Simulation summary

Within HSE06 on r2SCAN geometries, an O atom (bonded to 1 In, 1 Ga and 1 Zn; 3.11 Å from the defect) at an O vacancy holding two H (charge 0; as two H on metals; the missing O was bonded to 2 In, 1 Ga and 1 Zn; nearest metals In at 1.6 Å, Ga at 1.8 Å, Zn at 2.7 Å, In at 3.3 Å and Ga at 3.8 Å) in amorphous InGaZnO_x (In/Ga/Zn molar ratio 1/3/2) (remark: such values missed their lab check; a learned potential made the glass; the structure isn't a minimum in HSE06; includes a lasting rearrangement of the glass) is found to have a quadrupole coupling C_Q of ¹⁷O of 5.26 MHz.

Phosphorus vacancies in zinc-blende AlP (charge +1, no free-carrier scattering, 1e20 defects/cm³) was studied in HSE06 (partly with r2SCAN force constants) + T-matrix and Boltzmann transport (remark: the same calculation in r2SCAN missed its lab check on dopants that give free carriers; the defect's scattering is probably a little low; a lower structure may have been missed; this charge state may not be the stable one; rough, as an atom is too loosely held to be harmonic), where its lattice thermal conductivity at 300 K (free paths limited by boundaries to 20 nm) equals 10.2 W/(m K), its lattice thermal conductivity at 300 K (free paths limited by boundaries to 100 nm) equals 17.8 W/(m K) and its lattice thermal conductivity at 300 K (free paths limited by boundaries to 1000 nm) equals 24.4 W/(m K).

the gas-phase dissociative ionization e⁻ + ZrCl2(OMe)2 → ZrCl(OMe)2⁺ + Cl + 2 e⁻ was studied in r2SCAN-D4//ωB97X-D3(BJ) (remark: not checked against measurements), where its thermochemical threshold energy at 0 K equals 11.54 eV.

Within HSE06 ΔSCF on r2SCAN geometries, an O atom (of a hydroxyl; neighbours Ga at 2.01 Å (which has 5 O), Zn at 2.05 Å (5 O), Ga at 2.14 Å (5 O); H at 1.000 Å; 1.0 Å from the defect) at interstitial H (charge -1; as a hydroxyl; nearest metals Zn at 2.5 Å, Ga at 2.5 Å, Ga at 2.6 Å, Ga at 2.8 Å and Ga at 3.2 Å) in amorphous InGaZnO_x (In/Ga/Zn molar ratio 2/3/1) (remark: a learned potential made the glass; metals trap two of the electrons, and in HSE06 such forms are almost never as stable as charge +1; without the cell's charged background, about 0.2 eV higher per unit of positive charge) is found to have a core-level O 1s binding-energy shift (relative to its element's mean in the defect-free film) of 1.26 eV.

Within r2SCAN+rVV10, the reaction Zr(py)* + 4 F* → Zr vacancy + ZrF4(py)(g) (py = pyridine) at a top Zr atom (originally bonded to 6 F) on ZrF4 (β polymorph), (100) surface (1.54 nm² cell) (remark: not checked against measurements) is found to have a desorption energy of the etch product of 4.11 eV.

the gas-phase reaction Al(CH3CH(CH2)CH3)2Cl → Al(CH3CH(CH2)CH3)2 + Cl was studied in PBE0-D3(BJ) (remark: not checked against measurements), where its reaction enthalpy at 298 K equals 502.5 kJ/mol and its reaction entropy at 298 K and 1 bar equals 131 J/(mol K).

a single Mo adatom on the Cu(111) surface alloy with 25 at.% Zn in the outermost layer was studied in transition-state theory on RPBE with r2SCAN+rVV10's prefactor (remark: not checked against measurements; the added element's arrangement is assumed), where its rate per path of hopping in the easiest direction (25 °C) equals 1.2e+09 s⁻¹, its rate per path of hopping in the easiest direction (100 °C) equals 4.8e+09 s⁻¹, its rate per path of hopping in the easiest direction (250 °C) equals 2.4e+10 s⁻¹ and its rate per path of hopping in the easiest direction (400 °C) equals 5.9e+10 s⁻¹.

the dissociation of adsorbed Co(PF3) into adsorbed Co and adsorbed PF3 on the mixed Al/Co-terminated CoAl(110) surface was studied in rev-vdW-DF2 (remark: this method missed its lab check; the saddle has no imaginary mode on a rigid slab; an earlier saddle may be higher; the saddle is mainly another motion than the bond's breaking), where its activation barrier from the adsorbed reactant equals 0.01 eV.